{"formula": "tetragonal calcium peroxide (CaO2)", "sg": "I4/mmm", "xc": "r2SCAN", "volume [A^3/atom]": 12.0}
{"formula": "InGaNAs", "sg": "P3m1", "xc": "PET-MAD-S 1.6+D3(BJ) (machine-learned potential)", "C44 [GPa]": 35.64, "isotropic Poisson ratio (VRH)": 0.312, "longitudinal sound velocity v_l (polycrystalline) [km s⁻¹]": 4.915, "v_t (polycrystal) [km s⁻¹]": 2.569, "elastic Debye temperature θ_D [K]": 322.6}
{"formula": "gamma-tin nitride", "xc": "GLLB-SC", "electron band mass [m₀]": 0.12}
{"formula": "cubic NiSrAs", "sg": "P213", "xc": "PBE", "net magnetization [μB/atom]": 0.00}
{"formula": "trigonal ZnPb2I6", "sg": "P3m1", "xc": "LDA", "E_f [eV per atom]": -0.94}
{"formula": "MoGeSi", "sg": "P21/m", "case": "+3% uniaxial strain along [100], other dimensions held", "xc": "PBE", "mean density of states in a window of roughly ±0.4 eV centred on E_F [states/eV per atom]": 0.153, "energy difference ΔE with respect to the unstrained lattice [meV/atom]": 12.23, "stress along the uniaxial loading direction (positive for tension) [GPa]": 8.434}
{"formula": "monoclinic WO3", "sg": "P21/c", "case": "+1.6% uniaxial strain along [001], other dimensions held", "xc": "PBE", "remark": "doubtful: a control may not isolate what it is meant to, or may not be quite as described", "electron band mass [m₀]": 0.35, "expt.": "unstrained WO3 (P21/c): electron mass 0.9 m_e (298 K, approximate value)"}
{"formula": "cubic MgNb", "sg": "Pm-3m", "xc": "PBEsol", "crystal density [g/cm^3]": 5.335, "average nearest-neighbour interatomic distance [Å]": 2.872, "a-axis length [Å]": 3.317, "average distance from the Nb site to its 8 nearest neighbors [Å]": 2.872}